DFT results

formula, space group, case, method, remark, result, expt.
Ru₂PtCuAl₂, P4mm, -, SevenNet-0 (machine-learned potential), not the ground state, incompressibility 229 GPa, -
zirconium(IV) selenide, P-3m1, "ε = -4.5% along [11-20], all other strain components zero", GFN1-xTB (tight binding), doubtful: it relaxed to a cell whose proportions differ from the given one's by over 8%, computed band gap 0.00 eV, "unstrained ZrSe2 (C6 (CdI2 type), P-3m1): optical gap 1.2 eV (298 K)"